Calculated properties

We ran DFT-PBEsol on ZnGeSi2P4 [I-4] and found that its energy of formation is -0.08 eV/atom.
We ran DFT-PBE on SrCaW2S6 [P4/mmm] and found that its energy of formation is -0.94 eV/atom.
When FeAgRb4F8 [#12] is calculated with DFT-PBEsol (remark: not the ground state), the energy of formation is -2.32 eV/atom.
When RhNiCl6 [#5] is calculated with DFT-PBE (remark: doubtful: it includes the strain energy of another functional's geometry), the energy of formation is -0.64 eV/atom.
We ran SevenNet-0 (machine-learned potential) on BaZrTi2O7 [Imma] and found that its energy of formation is -3.03 eV/atom.
When Zn2SnGeN4 [Pc] is calculated with PBE+D3(BJ) (remark: doubtful: it includes the strain energy of another functional's geometry), the energy of formation is -0.31 eV/atom.
When CuGeSb2Se5 [P3m1] is calculated with PET-OMat-S (machine-learned potential) (remark: doubtful: it includes the strain energy of another functional's geometry), the energy of formation is -0.19 eV/atom.
We ran DFT-PBE on GeSi3O8 [#71] and found that its energy of formation is -2.32 eV/atom.
When niobium pentoxide (Nb2O5) [#139] is calculated with SevenNet-l3i5+D3(BJ) (machine-learned potential), the energy of formation is -2.34 eV/atom. Measurements on Nb2O5 (phase not stated) find a formation enthalpy of -1903.3 kJ/mol, or -2.8181 eV/atom.
When In2PAs [Pm] is calculated with DFT-PBE, the energy of formation is -0.25 eV/atom.
We ran PET-MAD-S 1.6 (machine-learned potential) on TiSiC2 [R3m] and found that its energy of formation is -0.22 eV/atom.
When ZrAl2SrO6 [#123] is calculated with DFT-PBEsol, the energy of formation is -3.00 eV/atom.